Computed values

Calculations on a Zn atom (neighbours O at 1.93, 1.96, 2.16 and 2.18 Å; H at 1.64 Å; nearest metal Zn at 2.83 Å; 1.64 Å from the defect) at interstitial H (charge 0; as H on metal; nearest metals Zn at 1.6 Å, Zn at 1.8 Å, In at 2.7 Å, Zn at 2.9 Å and Zn at 2.9 Å) in a-InZnO (In:Zn = 1:5) with LAK on r2SCAN geometries (remark: a learned potential made the glass; the structure isn't a minimum in HSE06; the isotropic part lacks core polarization; this form is never the stable one in HSE06) yield an isotropic ⁶⁷Zn hyperfine coupling of -6.0 MHz, a principal ⁶⁷Zn hyperfine value (smallest in size) of -11.4 MHz, a principal ⁶⁷Zn hyperfine value (middle in size) of 12.5 MHz and a principal ⁶⁷Zn hyperfine value (largest in size) of -19.3 MHz.